First-principles data

AlCo3Mn2 [Cmmm], +0.75% biaxial strain in the (100) plane; PBEsol+DMFT; maximum long-time d-shell magnetic moment in the paramagnetic phase: 3.259 μB; largest instantaneous d-shell magnetic moment: 3.481 μB
VSe2 [R-3m]; PBEsol+DMFT; maximum long-time d-shell magnetic moment in the paramagnetic phase: 0.594 μB; largest instantaneous d-shell magnetic moment: 1.922 μB; m*/m_band: 1.599
Ta2RuV2N5 [P3m1]; PBEsol+DMFT; maximum long-time d-shell magnetic moment in the paramagnetic phase: 0.390 μB; largest instantaneous d-shell magnetic moment: 1.729 μB; m*/m_band: 1.279
Mo2CrNa3O6 [C2/m]; PBEsol+DMFT (remark: not the ground state); maximum long-time d-shell magnetic moment in the paramagnetic phase: 2.670 μB; largest instantaneous d-shell magnetic moment: 2.863 μB
Ga2Mn2YC [P4/mmm], -2% uniaxial strain along [100]; PBEsol+DMFT; maximum long-time d-shell magnetic moment in the paramagnetic phase: 1.419 μB; largest instantaneous d-shell magnetic moment: 2.368 μB; m*/m_band: 2.743
AlB2-type MnB2 [P6/mmm], +1.5% uniaxial strain along [1-100], other dimensions held; PBEsol+DMFT; maximum long-time d-shell magnetic moment in the paramagnetic phase: 1.843 μB; largest instantaneous d-shell magnetic moment: 2.520 μB
L10 PdNi; PBEsol+DMFT; maximum long-time d-shell magnetic moment in the paramagnetic phase: 0.656 μB; largest instantaneous d-shell magnetic moment: 1.057 μB; m*/m_band: 2.660
Ga2NbTa2 [P4/mbm]; PBEsol+DMFT; maximum long-time d-shell magnetic moment in the paramagnetic phase: 0.078 μB; largest instantaneous d-shell magnetic moment: 1.718 μB; m*/m_band: 1.036
CuCoEr [Imma]; PBEsol+DMFT; maximum long-time d-shell magnetic moment in the paramagnetic phase: 0.343 μB; largest instantaneous d-shell magnetic moment: 1.468 μB; m*/m_band: 1.460
Sn2GaMn6Si3 [Cmmm]; PBEsol+DMFT; maximum long-time d-shell magnetic moment in the paramagnetic phase: 1.463 μB; largest instantaneous d-shell magnetic moment: 2.342 μB; m*/m_band: 2.792
Zn2NiHf [F-43m], on the lattice of HfPdZn2; PBEsol+DMFT; maximum long-time d-shell magnetic moment in the paramagnetic phase: 0.091 μB; largest instantaneous d-shell magnetic moment: 1.006 μB; m*/m_band: 1.161
Co2TaMg [P4/mmm], +1.6% biaxial strain in the (001) plane, other dimensions held; PBEsol+DMFT; maximum long-time d-shell magnetic moment in the paramagnetic phase: 0.364 μB; largest instantaneous d-shell magnetic moment: 1.444 μB; m*/m_band: 1.654
Ir5V [P4/mmm]; PBEsol+DMFT; maximum long-time d-shell magnetic moment in the paramagnetic phase: 0.211 μB; largest instantaneous d-shell magnetic moment: 1.832 μB; m*/m_band: 1.072
Co2SrAs2 [I4/mmm]; PBEsol+DMFT; maximum long-time d-shell magnetic moment in the paramagnetic phase: 0.367 μB; largest instantaneous d-shell magnetic moment: 1.438 μB; m*/m_band: 1.577
CaB2TiO6 [R-3c]; PBEsol+DMFT; maximum long-time d-shell magnetic moment in the paramagnetic phase: 0.000 μB; largest instantaneous d-shell magnetic moment: 1.150 μB
Co2Ru3W [P-6m2]; PBEsol+DMFT; maximum long-time d-shell magnetic moment in the paramagnetic phase: 0.666 μB; largest instantaneous d-shell magnetic moment: 1.639 μB; m*/m_band: 1.719